{"formula": "amorphous Al0.7B0.25Zr0.05Ox", "xc": "r²SCAN+rVV10", "remark": "a learned potential made the glass", "density [g/cm³]": 3.090, "Young's modulus [GPa]": 140, "mean coordination of the cations": 4.36, "mean bond length [Å]": 1.763, "formation energy [eV/atom]": -3.08}
{"formula": "amorphous Ti0.73Ge0.18Ta0.09Ox", "xc": "r²SCAN with HSE06's shift", "remark": "a learned potential made the glass", "calculated Tauc gap [eV]": 4.12, "refractive index at 633 nm": 2.261}
{"formula": "amorphous Mg0.6Si0.4Ox", "xc": "a learned potential", "density [g/cm³]": 2.731, "number density [atoms/nm³]": 81.86, "mean coordination of the cations": 4.508}
{"formula": "amorphous Sb0.48Te0.27Se0.15In0.1", "xc": "r²SCAN+rVV10", "remark": "a learned potential made the glass", "density [g/cm³]": 5.906, "Young's modulus [GPa]": 27.3, "mean coordination": 2.97, "mean bond length [Å]": 2.853, "formation energy [eV/atom]": -0.0738}
{"formula": "amorphous Co0.8Zr0.15Al0.05", "xc": "DFT (r2SCAN)", "remark": "a learned potential made the glass", "density [g/cm³]": 8.127, "mean coordination": 12.4, "mean bond length [Å]": 2.620, "formation energy [eV/atom]": -0.0325}
{"formula": "amorphous Ba0.1Te0.9Ox", "xc": "DFT (r2SCAN)", "remark": "a learned potential made the glass", "static dielectric constant": 26.1}
{"formula": "amorphous Si0.51La0.31Y0.18Ox", "xc": "a learned potential", "density [g/cm³]": 4.253, "number density [atoms/nm³]": 69.54, "mean coordination of the cations": 5.507}
{"formula": "amorphous Ge21Si6Se73", "xc": "DFT (r2SCAN)", "remark": "a learned potential made the glass", "static dielectric constant": 7.74}
{"formula": "amorphous Al0.65Ta0.35Ox", "xc": "r²SCAN+rVV10", "remark": "a learned potential made the glass", "density [g/cm³]": 5.257, "Young's modulus [GPa]": 121, "mean coordination of the cations": 4.95, "mean bond length [Å]": 1.871, "formation energy [eV/atom]": -3.12}
{"formula": "amorphous Mo0.51Ti0.37Co0.12", "xc": "DFT (r2SCAN)", "remark": "a learned potential made the glass", "density [g/cm³]": 7.841, "mean coordination": 12.9, "mean bond length [Å]": 2.846, "formation energy [eV/atom]": 0.107}
{"formula": "amorphous Si77B23 oxide", "xc": "DFT (r2SCAN)", "remark": "a learned potential made the glass", "static dielectric constant": 3.70}
{"formula": "amorphous Co0.69Fe0.2B0.11", "xc": "DFT (r2SCAN)", "remark": "a learned potential made the glass", "density [g/cm³]": 8.336, "mean coordination": 12.5, "mean bond length [Å]": 2.473, "formation energy [eV/atom]": 0.0519}
{"formula": "amorphous Al39Zn38B23 oxide", "xc": "r²SCAN+rVV10", "remark": "a learned potential made the glass", "density [g/cm³]": 3.688, "Young's modulus [GPa]": 93.3, "mean coordination of the cations": 4.09, "mean bond length [Å]": 1.801, "formation energy [eV/atom]": -2.50}
{"formula": "amorphous Se0.54Ge0.46", "xc": "DFT (r2SCAN)", "remark": "a learned potential made the glass", "static dielectric constant": 17.8}
{"formula": "amorphous Al57Mg33Si10 oxide", "xc": "r²SCAN+rVV10", "remark": "a learned potential made the glass", "density [g/cm³]": 3.003, "Young's modulus [GPa]": 133, "mean coordination of the cations": 4.53, "mean bond length [Å]": 1.867, "formation energy [eV/atom]": -3.12}
{"formula": "amorphous Si61Al15Mg13B11 oxynitride with 61% N", "xc": "r²SCAN with HSE06's shift", "remark": "a learned potential made the glass", "calculated Tauc gap [eV]": 4.96, "refractive index at 633 nm": 1.831}